Computed values

Fr2WBr6 (Fm-3m, No. 225) by r²SCAN+rVV10 → formation enthalpy -1.41 eV per atom
RuAl2 (I4/mmm, No. 139) by WC (remark: doubtful: it includes the strain energy of another functional's geometry) → formation enthalpy -0.66 eV per atom
PtCu4Ni2 (P-1, No. 2) by r²SCAN+rVV10 (remark: doubtful: it includes the strain energy of another functional's geometry) → formation enthalpy -0.03 eV per atom
BaZnIn4 (Cmcm, No. 63) by DFT (LDA) (remark: doubtful: it includes the strain energy of another functional's geometry) → formation enthalpy -0.30 eV per atom